Computed values

r2SCAN+rVV10 with HSE06 band edges run on ZnBr2 (zinc bromide) (space group I41/acd, #142), Nd substituting for Zn, Δμ at the growth limit of lowest defect ΔH_f finished: E_form (E_F at midgap) = 1.20 eV